{"formula": "amorphous In-Zn mixed oxide with a molar In-to-Zn ratio of 1:3", "case": "O atom (bonded to 1 In and 3 Zn; 3.61 Å from the defect) at an O vacancy holding two H (charge +2; as one H on metal and a hydroxyl; the missing O was bonded to 1 In and 3 Zn; nearest metals Zn at 1.9 Å, Zn at 1.9 Å, In at 2.4 Å, Zn at 2.5 Å and Zn at 3.0 Å)", "xc": "r²SCAN", "remark": "such values missed their lab check; a learned potential made the glass", "quadrupole coupling C_Q of ¹⁷O [MHz]": -1.78, "field-gradient asymmetry η": 0.85}
{"formula": "HfZrO4", "sg": "#7", "case": "substitutional W impurity at the Hf site, net magnetization 1 μB (q = -3), 0 μB (q = -4)", "xc": "HISS", "remark": "such barriers missed their lab check, and real ones can be far lower", "classical capture barrier from the configuration-coordinate curves (electron capture at charge -3) [eV]": 0.18, "Marcus capture barrier (electron capture at charge -3) [eV]": 0.15}
{"formula": "non-crystalline InGaZnO4 formed by cooling at 3 kelvin per picosecond", "case": "O atom (bonded to 1 Ga and 3 Zn; 3.10 Å from the defect) at an O vacancy holding one H (charge -1; as H on metal; the missing O was bonded to 2 Ga and 1 Zn; nearest metals Ga at 1.6 Å, Zn at 1.7 Å, Ga at 2.1 Å, Ga at 3.1 Å and Zn at 3.5 Å)", "xc": "r²SCAN", "remark": "such values missed their lab check; a learned potential made the glass; it may ionize in a larger cell; metals trap two of the electrons, and in HSE06 such forms are almost never as stable as charge +1; the sign means little, as η is near 1", "quadrupole coupling C_Q of ¹⁷O [MHz]": 1.83, "field-gradient asymmetry η": 0.90}
{"formula": "surface reaction AlH(CH3)2(ads) → Al(CH3)2(ads) + H(ads) on NiAl(110) (Al/Ni termination, Al precoverage 12.8 nm⁻²)", "case": "0.94 nm² surface supercell", "xc": "harmonic transition-state theory on optB88-vdW//rev-vdW-DF2", "remark": "the same calculation in rev-vdW-DF2 missed its lab check on clean surfaces' barriers; an adsorbed state may be short-lived; the surface itself rearranges", "log10 of the backward rate constant in s⁻¹ (300 °C, per site at unit coverages)": 13.1}
{"formula": "H_i in a-In-Ga-O (In:Ga = 1:2)", "case": "q = -1, hydroxyl with O–Ga = 1.83 Å and O–In = 2.19 Å, next O at 1.96 Å from H", "xc": "r²SCAN", "remark": "a learned potential made the glass; this method's wavenumbers just missed their lab check", "harmonic O-H stretch wavenumber [cm-1]": 3523, "O-H bond length [Å]": 0.974, "Bader charge of H [e]": 0.62}
{"formula": "reaction SnOI2⁺(g) → SnOI(g) + I⁺(g)", "xc": "ωB97M-V//ωB97X-D3(BJ)", "remark": "not checked against measurements", "dissociation energy at 0 K [eV]": 2.97}
{"formula": "Ge dangling bond (backed by two Ge and one O) with P in place of the Ge near the interface of SiO2 on Ge(001)", "case": "in the germanium, 0.6 Å away from interface 1", "xc": "HSE06", "remark": "one site in one model; shallow levels aren't counted", "stable charge across the gap of Ge [e]": 0.00}
{"formula": "gas-phase ion-pair formation e⁻ + GeMe3(NSi2H6) → GeMe3⁺ + NSi2H6⁻ + e⁻", "xc": "ωB97M-V//ωB97X-D3(BJ)", "remark": "not checked against measurements", "thermochemical threshold energy at 0 K [eV]": 7.44}
{"formula": "the gas-phase dissociation VO2Cl → VO2 + Cl", "xc": "CCSD(T)//ωB97X-D3(BJ)", "remark": "not checked against measurements; some of this molecule's thresholds have a large triples correction", "bond dissociation energy at 0 K [eV]": 4.54}
{"formula": "reaction SiClI3* → SiI3* + Cl* on Si-terminated ZrSi2(021) (axes c < a < b)", "xc": "harmonic transition-state theory on r2SCAN+rVV10//rev-vdW-DF2", "remark": "the same calculation in rev-vdW-DF2 missed its lab check on barriers; the path may rise further; only an estimate, as no saddle converged", "log10 of the forward rate constant in s⁻¹ (200 °C)": 12.9, "log10 of the forward rate constant in s⁻¹ (300 °C)": 12.7, "log10 of the forward rate constant in s⁻¹ (400 °C)": 12.6, "log10 of the backward rate constant in s⁻¹ (300 °C, per site at unit coverages)": -3.0, "log10 of the reaction probability per collision from the gas (300 °C)": 0.0}
{"formula": "gas-phase dissociative electron attachment e⁻ + SiMe2(NC4H8) → SiMe2 + NC4H8⁻", "case": "ligand: pyrrolidino", "xc": "ωB97M-V//ωB97X-D3(BJ)", "remark": "not checked against measurements", "thermochemical threshold energy at 0 K [eV]": 2.25}
{"formula": "hydrogen-terminated Si(001)-2×1 surface", "case": "neutral Ge atom on Si's site, surface cell area 2.36 nm²", "xc": "RPBE//r2SCAN+rVV10", "remark": "r2SCAN+rVV10 missed its lab check", "segregation energy from the ninth atomic layer to the sixth atomic layer (negative if favourable) [eV]": 0.00}
{"formula": "amorphous SiO2 with 4.1 OH per nm²", "case": "etch step (*O)SiF3 + PF3(g) → *OPF2 + SiF4(g) (PF3 breaking the last Si-O back bond; once the site has reacted with 2 HF), at the Si that starts bonded to F at 1.56, F at 1.57, F at 1.57 and O at 1.60 Å, whose 1.60 Å bond breaks, 1.45 nm² cell", "xc": "HSE06-D3(BJ)//r2SCAN+rVV10", "remark": "one patch of a glass that a learned potential made; one site of one small amorphous model; the surface is metastable, as it has a lower form", "lowest unoccupied level of the slab (after the step, with any gaseous product gone, relative to vacuum) [eV]": -1.79}
{"formula": "CoCl2(10-14)", "case": "reaction Co* + 2 Cl* + CH3CN(g) → Co vacancy + CoCl2(CH3CN)(g) at a top Co atom (originally bonded to 5 Cl), surface unit cell of 1.49 nm²", "xc": "ωB97M-V//r2SCAN+rVV10", "remark": "not checked against measurements", "overall reaction energy per atom removed [eV]": 2.27}
{"formula": "amorphous Ga-Zn mixed oxide with a molar Ga-to-Zn ratio of 2:1", "case": "Zn atom (bonded to 5 O; 2.91 Å from the defect) at an O vacancy holding two H (charge +2; as one H on metal and a hydroxyl; the missing O was bonded to 3 Ga; nearest metals Ga at 1.6 Å, Ga at 2.0 Å, Ga at 2.3 Å, Zn at 3.1 Å and Ga at 3.2 Å)", "xc": "LAK on r2SCAN geometries", "remark": "such values missed their lab check; a learned potential made the glass; the sign means little, as η is near 1", "quadrupole coupling C_Q of ⁶⁷Zn [MHz]": -17.0}
{"formula": "cyclo[C(CHC)CCHCHCH](ads) + O(ads) → cyclo[C(CHC)CCCHCH](ads) + OH(ads) on Rh(211)", "xc": "RPBE//rev-vdW-DF2", "activation barrier from the separately adsorbed reactants [eV]": 1.75}
{"formula": "Si(100)-(2×1), with one H on each dimer atom", "case": "etch step (*Si)2(*SiH)SiBr + HCl(g) → (*Si)2SiBrCl + *SiH2 (HCl breaking the Si-Si dimer bond), 1.18 nm² cell", "xc": "r2SCAN+rVV10", "zero-point correction to the reaction energy (from the separated reactants to the product) [eV]": 0.08}
{"formula": "Si(OSiH3)F2-OSiH3 cluster model of SiO2 at the second transition state of NH3-mediated Si–O bond hydrolysis in water", "case": "3 further explicit waters, etchant at 1 mol/L, associative path; at this point: Si-O breaks", "xc": "ωB97M-V/SMD//B3LYP-D4", "Si-O Wiberg bond order (bond to the leaving group)": 0.18, "intrinsic atomic orbital charge on the central Si [e]": 2.00, "intrinsic atomic orbital charge on the leaving O [e]": -1.03}
{"formula": "Al(CH3)I_ads on molybdenum (110)", "xc": "rev-vdW-DF2", "remark": "an adsorbate has partly split; a pose with a barely broken bond is lower; some starts fell apart, so it may be short-lived", "net Bader charge on the adsorbate [e]": 0.04, "work function change on adsorption (one adsorbate per 1.12 nm²) [eV]": -0.36, "highest harmonic wavenumber of the adsorbate [cm-1]": 3020}
{"formula": "bare rutile TiO2(110)", "case": "surface Ti atom (bonded to 5 O, and to N of the adsorbate; 0.9 Å below the adsorbate-free surface's top heavy atom) beside the adsorbed product of the step SiMe3(NMe2) → SiMe3* + NMe2*, coverage 0.87 per nm²", "xc": "r2SCAN+rVV10", "remark": "the product may have lower forms", "shortest bond length Ti-O [Å]": 1.97, "longest bond length Ti-O [Å]": 2.33, "bond length Ti-N (to the adsorbate) [Å]": 1.89}
{"formula": "reaction of NbF5 with H2O2 to form Nb(OOH)F4 and HF in the gas phase", "xc": "ωB97X-D3(BJ)", "Nb-F distance (reacting bond in the first reactant) [Å]": 1.87, "Nb-F Mayer bond order (reacting bond in the first reactant)": 0.93, "Hirshfeld charge on the Nb in the first reactant [e]": 1.16, "H-O distance (reacting bond in the second reactant) [Å]": 0.97, "H-O Mayer bond order (reacting bond in the second reactant)": 0.98}
{"formula": "cadmoselite (CdSe)", "case": "substitutional Ge impurity at the Se site, each chemical potential set to the energy per atom of the pure element", "xc": "r2SCAN+rVV10 with HSE06 band edges", "remark": "not checked against measurements", "formation energy with Fermi level in mid gap [eV]": 3.80, "most stable charge with Fermi level in mid gap [e]": 0.00}
{"formula": "hydroxyl-covered (0001) face of hexagonal La2O3 with an areal density of 10.0 OH nm⁻²", "case": "reaction O-H* + ZrCp(NMe2)3 → O-Zr(C5H5)(NMe2)2* + HNMe2 (first ligand exchange), surface cell area 1.20 nm²", "xc": "RPBE//r2SCAN+rVV10", "remark": "r2SCAN+rVV10 missed its lab check on barriers", "activation barrier (from the adsorbed state) [eV]": 0.28, "transition-state energy (relative to the separated reactants) [eV]": 1.35, "reverse barrier (from the adsorbed products) [eV]": 0.92, "overall barrier (largest rise from any state to a later one, desorption included) [eV]": 1.35}
{"formula": "elementary step MoO(OH)N* + H* → MoON* + H2O* on β-Mo2N(001) with mixed Mo/N termination", "xc": "RPBE//rev-vdW-DF2", "remark": "this method puts whole depositions too far uphill", "reaction energy (each species adsorbed separately) [eV]": 1.44}
{"formula": "orthorhombic Hf0.5Zr0.5O2(100) slab supported on non-crystalline SiO2", "case": "O atom (bonded to 1 Si at 1.63 Å, 1 Hf at 2.17 Å and 1 Zr at 2.18 Å; 0.1 Å into the amorphous SiO2 from the interface) in a stack", "xc": "PBEsol ΔSCF on HSE06 geometries", "remark": "atoms' shifts narrowly missed their lab check; one small model of the interface; the alloy is an ordered stand-in; includes this model's interface dipole", "core-level O 1s binding-energy shift (relative to the mean line inside the orthorhombic Hf0.5Zr0.5O2) [eV]": 0.42, "initial-state part of the O 1s shift (relative to the mean line inside the orthorhombic Hf0.5Zr0.5O2) [eV]": -0.27, "final-state (screening) part of the O 1s shift (relative to the mean line inside the orthorhombic Hf0.5Zr0.5O2) [eV]": 0.69}
{"formula": "gas-phase dissociative electron attachment e⁻ + SnCl2(NCMe) → SnCl(NCMe) + Cl⁻", "case": "NCMe: acetonitrile", "xc": "r2SCAN-D4//ωB97X-D3(BJ)", "remark": "not checked against measurements", "thermochemical threshold energy at 0 K [eV]": 0.50}
{"formula": "gaseous TaClBr4", "case": "name: tetrabromochlorotantalum", "xc": "ωB97M-V without VV10//ωB97X-D3(BJ)", "remark": "not checked against measurements", "mean static electronic polarizability [Å³]": 21.9}
{"formula": "hydroxylated (0001) surface of α-Al2O3 with a bridging OH coverage of 15.3 per nm²", "case": "ordered monolayer of the silanetriol C11H26O4Si (O-H* + R-Si(OH)3 → O-Si(OH)2R* + H2O, R = 11-hydroxyundecyl)", "xc": "r2SCAN+rVV10 on rev-vdW-DF2 geometries", "remark": "this kind of calculation missed its lab check; the silanes aren't cross-linked", "packing density with the lowest energy per molecule (out of 3.41 and 5.11) [molecules/nm²]": 3.41}
{"formula": "reaction SiCl3(O2CH)(g) → SiCl2(O2CH)(g) + Cl(g)", "xc": "B2GP-PLYP-D3(BJ)//ωB97X-D3(BJ)", "remark": "not checked against measurements", "bond dissociation energy at 0 K [eV]": 4.69}
{"formula": "short-circuited TaN(111)/Pca2_1-HfO2(001)/TaN(111) heterostructure with each electrode terminated by its Ta plane", "case": "abrupt monodomain MFM stack, ferroelectric of 8 cation layers, rs-TaN strained to its lattice, P with respect to cubic fluorite", "xc": "r2SCAN+rVV10", "remark": "not checked against measurements; an electrode reconstructed", "out-of-plane zero-field polarization of the structure in the film's middle (counted from cubic fluorite) [μC/cm²]": 60.8, "electric displacement field in the film's middle [μC/cm²]": 62.5, "out-of-plane strain in the film's middle (relative to the bulk at the same in-plane lattice) [%]": -0.3}
{"formula": "gas-phase reaction Al(CH3CH(CH3)O)(CH3)2 + cyclo[OSiH2OSiH2] → Al(OSiH2OSiH2OCH(CH3)2)(CH3)2", "case": "second reactant: a molecular model of a siloxane ring of two Si; surface modeled: silica", "xc": "collision theory for hard spheres 5 Å across", "remark": "not checked against measurements; no saddle was found, and the real rate may be far lower", "log10 of an upper bound on the rate constant in cm³ molecule⁻¹ s⁻¹ (100 °C, high-pressure limit)": -9.5, "log10 of an upper bound on the rate constant in cm³ molecule⁻¹ s⁻¹ (200 °C, high-pressure limit)": -9.5, "log10 of an upper bound on the rate constant in cm³ molecule⁻¹ s⁻¹ (300 °C, high-pressure limit)": -9.4, "log10 of an upper bound on the rate constant in cm³ molecule⁻¹ s⁻¹ (400 °C, high-pressure limit)": -9.4}
{"formula": "bare RuAl (110) substrate", "case": "Xe atom (bonded to Ru of the surface) of reacted XeF2 (split into Xe (on Ru), F (on Al) and F (on Al and Ru)), areal coverage of 1.00 per square nanometer", "xc": "RPBE ΔSCF on r2SCAN+rVV10 geometries", "remark": "its lab check passed, but had no case like this; other products may be lower", "core-level Xe 3d5/2 binding energy (from the Fermi level, calibrated to one measured line) [eV]": 670.24}